* 2H-PbI2 (P-3m1): an optimally tuned hybrid (PBE-based, with a spin-orbit correction) calculated excess of the least direct gap over the band gap, by the optimally tuned hybrid 0.00 eV
* Ag2Te4IBr (C2): an optimally tuned hybrid (PBE-based, with a spin-orbit correction) calculated excess of the least direct gap over the band gap, by the optimally tuned hybrid 0.11 eV
* CsRb2OCl (I4/mcm): an optimally tuned hybrid (PBE-based, with a spin-orbit correction) calculated excess of the least direct gap over the band gap, by the optimally tuned hybrid 0.00 eV
* Sr2ZnO2Cl2 (I4/mmm): an optimally tuned hybrid (PBE-based, with a spin-orbit correction) calculated excess of the least direct gap over the band gap, by the optimally tuned hybrid 1.76 eV
* La2NbSiN5 (Ima2): an optimally tuned hybrid (PBE-based, with a spin-orbit correction) calculated excess of the least direct gap over the band gap, by the optimally tuned hybrid 0.21 eV
* Li3PS4 (P-43m): an optimally tuned hybrid (PBE-based) calculated excess of the least direct gap over the band gap, by the optimally tuned hybrid 0.11 eV, tuned share of exact exchange at short range 38.4 %, spread of the Wannier function that it's tuned on 3.32 Å²
* cesium thorium chloride Cs2ThCl6 (Fm-3m): an optimally tuned hybrid (PBE-based, with a spin-orbit correction) calculated excess of the least direct gap over the band gap, by the optimally tuned hybrid 0.00 eV
* cubic MgZrF6: an optimally tuned hybrid (PBE-based, with a spin-orbit correction) calculated excess of the least direct gap over the band gap, by the optimally tuned hybrid 0.00 eV